Simulation summary

Task: estimate the HSE06 result for copper at an interstitial site in 2H-tungsten disulfide.
Answer: charge-state transition level (+/0) referenced to the VBM 1.51 eV and charge-state transition level (+/0) under the CBM 0.08 eV

Q: What does r2SCAN give for the (110) surface of Cu7Ag (Cmmm) (ending in Cu over Cu, Cu and Cu)?
A: The work function φ is 4.33 eV.

Q: What does r2SCAN with HSE06 band edges give for O vacancy in CaGa2O4 (Pna21) (site 4a at 0.09 0.13 0.52) (remark: further charges may be stable)?
A: The charge-state transition level (2+/0) referenced to the VBM is 2.95 eV and the charge-state transition level (2+/0) under the CBM is 1.92 eV.

Q: What does r2SCAN give for a (1 1 0) slab of pyrite-type silicon diphosphide (P-terminated, with Si (out of Si₂P₂) and P beneath)?
A: The work function φ is 5.23 eV.

Task: estimate the r2SCAN result for a (1 1 0) slab of Cu₃Tb₃Sb₄ (No. 220) (terminated by a half layer of Sb, with TbCu beneath, from the bulk band edges) (remark: 4f levels left out).
Answer: VBM depth below vacuum 4.78 eV

Task: estimate the HSE06 result for lanthanum incorporated on the calcium sublattice in triclinic CaGe₂O₅.
Answer: charge-state transition level (+/0) referenced to the VBM 4.58 eV and charge-state transition level (+/0) under the CBM 0.04 eV

Task: estimate the r2SCAN with HSE06 band edges result for a platinum-site vacancy in half-Heusler PtScSb (defect formation energy minimized over growth conditions) (remark: further charges may be stable).
Answer: formation energy (charge 0, Fermi level at VBM) 0.76 eV and formation energy (charge -1, Fermi level at VBM) 1.44 eV

Q: What does r2SCAN with HSE06 band edges give for vanadium incorporated on the gallium sublattice in CuAu-ordered Ga₀.₅Al₀.₅N (No. 115)?
A: The number of unpaired electrons per defect of charge +2 is 0.00, the number of unpaired electrons per defect of charge +1 is 1 and the number of unpaired electrons per defect of charge 0 is 2.

Q: What does r2SCAN+rVV10 give for a neutral selenium-site vacancy in ordered ZnTe₀.₂₅Se₀.₇₅ (No. 215) (μ_Se at the Se-rich limit)?
A: The E_form is 3.74 eV.

Task: estimate the r2SCAN result for the (11-20) surface of Ca2Ni12P7 (P-6) (ending in Ni over CaP (out of Ca2P), Ni and NiP and, on the other side, ending in Ca (out of Ca2P) over NiP and P).
Answer: mean specific surface energy 1.39 J m-2 and half the trace of the mean surface stress tensor (tensile positive) 1.0 N/m

Q: What does r2SCAN+rVV10 with HSE06 band edges give for a sulfur-site vacancy in P₂TeS₆ (No. 146) (Wyckoff 9b, (x, y, z) = (0, 0.68, 0.14)) (remark: From another starting structure this defect rearranged the whole cell, so a lower form exists, its energies are upper limits, and its levels may be wrong)?
A: The full width at half maximum of the emission band at 300 K for electron capture at charge -1 is 0.41 eV.

Q: What does r2SCAN give for a (0 0 1) slab of Co₂ErB₂ (No. 139) (terminated by a half layer of Er, with B beneath)?
A: The mean of the two principal surface stresses (tension positive) is 0.8 N/m.

Task: estimate the r2SCAN with HSE06 band edges result for oxygen incorporated on the arsenic sublattice in Zn₂Sr₂As₃ (No. 12) (Wyckoff position 4i (0.35, 0, 0.71)) (remark: further charges may be stable).
Answer: charge-state transition level (+/-) referenced to the VBM 0.60 eV and charge-state transition level (+/-) under the CBM 0.06 eV

Q: What does r2SCAN give for a (1 0 1) slab of Ga₄Sr (No. 139) (Sr-terminated, with Ga beneath)?
A: The work function φ is 2.25 eV.

Q: What does HSE06 give for N on O's site next to interstitial Cu in monoclinic HfO2 (P21/c) (remark: N_O–Cu_i(+5) may not be converged; the host may rearrange around N_O(+3))?
A: The Eb (energy cost of separating the pair) for (N_O-Cuᵢ)⁵⁺ formed from N_O³⁺ + Cuᵢ²⁺ is -1.01 eV.

Task: estimate the r2SCAN result for a (1 1 0) slab of AlAu₃Mg₂ (No. 65) (terminated by a half layer of Au, with Mg, Au and Al beneath).
Answer: mean of the two principal surface stresses (tension positive) 2.0 N/m

Q: What does r2SCAN give for a (0 0 1) slab of Ru₂CaGeC (No. 63) (terminated by a half layer of CaGe, with Ru beneath)?
A: The work function φ is 2.96 eV.

Q: What does HSE06 give for a cesium-site vacancy in cesium hexachlorogermanate (No. 225)?
A: The charge-state transition level (+/-) referenced to the VBM is 1.22 eV and the charge-state transition level (+/-) under the CBM is 2.25 eV.

Task: estimate the r2SCAN+rVV10 result for defect chalcopyrite zinc gallium telluride (No. 82).
Answer: heat of formation -0.45 eV atom⁻¹

Q: What does HSE06 give for B on Al's site in alpha-Al2O3 (R-3c) (remark: further charges may be stable)?
A: The charge-state transition level (0/2-) referenced to the VBM is 7.00 eV and the charge-state transition level (0/2-) under the CBM is 1.10 eV.

Task: estimate the r2SCAN result for a (0 1 0) slab of β-zinc oxalate (terminated by 2 O, with C beneath, from the bulk band edges).
Answer: VBM depth below vacuum 8.04 eV

Task: estimate the HSE06 result for vacancy-mediated titanium diffusion on the gallium sublattice in zinc-blende gallium arsenide (No. 216) (doubly negative).
Answer: E_mig for 3D diffusion 1.87 eV and peak energy of the highest guest-atom jump 0.81 eV

Task: estimate the r2SCAN result for a (0 1 0) slab of ZnSiAsP (No. 9) (ZnAs-terminated, with SiP beneath).
Answer: lowest empty surface level below the bottom of the conduction band 0.65 eV and mean of the two principal surface stresses (tension positive) 0.8 N/m

Q: What does r2SCAN give for a (0001) slab of In₃Y₅ (No. 193) (terminated by a half layer of Y, with Y₃In₃ beneath)?
A: The mean of the two principal surface stresses (tension positive) is 0.2 N/m.

Task: estimate the r2SCAN with HSE06 band edges result for molybdenum incorporated on the vanadium sublattice in VCa₂O₄Cl (No. 57).
Answer: charge-state transition level (+/0) referenced to the VBM 3.58 eV, charge-state transition level (+/0) under the CBM 1.35 eV, charge-state transition level (0/-) referenced to the VBM 4.70 eV and charge-state transition level (0/-) under the CBM 0.24 eV

Q: What does DD-RSH-CAM give for chlorine incorporated on the oxygen sublattice in edgarbaileyite (Hg₆Si₂O₇) (Wyckoff position 8j (0.19, 0.18, 0.26))?
A: The charge-state transition level (+/-) referenced to the VBM is 2.26 eV and the charge-state transition level (+/-) under the CBM is 0.53 eV.

Q: What does HSE06 give for a (0 1 0) slab of Sn₂CaO₅ (No. 2) (O-terminated, with O and Ca beneath, from the bulk band edges)?
A: The electron affinity is 3.99 eV.

Q: What does HSE06 give for an oxygen self-interstitial in Bi₂TeO₆ (No. 14)?
A: The charge-state transition level (2+/+) referenced to the VBM is 0.50 eV, the charge-state transition level (2+/+) under the CBM is 4.41 eV, the charge-state transition level (+/0) referenced to the VBM is 1.62 eV, the charge-state transition level (+/0) under the CBM is 3.29 eV, the charge-state transition level (0/2-) referenced to the VBM is 2.59 eV and the charge-state transition level (0/2-) under the CBM is 2.33 eV.

Task: estimate the r2SCAN result for a (1 0 2) slab of Al₄IrNiSc₂ (No. 38) (Sc-terminated, with Al beneath).
Answer: work function φ 3.87 eV

Task: estimate the r2SCAN with HSE06 band edges result for platinum at an interstitial site in bixbyite yttrium oxide (remark: further charges may be stable).
Answer: number of unpaired electrons per defect of charge +4 0.00, number of unpaired electrons per defect of charge +3 1, number of unpaired electrons per defect of charge +2 0.00, number of unpaired electrons per defect of charge 0 0.00, number of unpaired electrons per defect of charge -2 0.00 and number of unpaired electrons per defect of charge -3 1

Task: estimate the r2SCAN+rVV10 with HSE06 band edges result for antimony incorporated on the tellurium sublattice in sulvanite-type copper vanadium telluride (No. 215).
Answer: number of unpaired electrons per defect of charge 0 1 and number of unpaired electrons per defect of charge -1 0.00

Q: What does r2SCAN give for a (1 0 0) slab of Mg₂B₂₅ (No. 118) (terminated by a half layer of B, with Mg₂B beneath)?
A: The work function φ is 3.62 eV.